Task: estimate the r2SCAN+rVV10 result for the Mn_5 cluster on a 1T-PtSe2 monolayer (energetically best arrangement flat on the substrate) (remark: a lower structure may have been missed; the flat form isn't level).
Answer: shortest intracluster Mn–Mn distance 2.67 Å, minimum distance to surface Se atoms 2.48 Å, net Bader charge of the cluster 2.72 e, net Hirshfeld spin moment of the cluster 4.3 μB and adhesion energy of the cluster to the support, without cluster relaxation energy (positive = attractive) 6.24 eV

Q: What does r2SCAN+rVV10 give for Mn_2 on clean TaC(100) (energetically best arrangement flat on the substrate)?
A: The shortest intracluster Mn–Mn distance is 2.68 Å, the minimum distance to surface C atoms is 1.99 Å, the net Bader charge of the cluster is 0.61 e, the net Hirshfeld spin moment of the cluster is 9.0 μB and the adhesion energy of the cluster to the support, without cluster relaxation energy (positive = attractive) is 4.68 eV.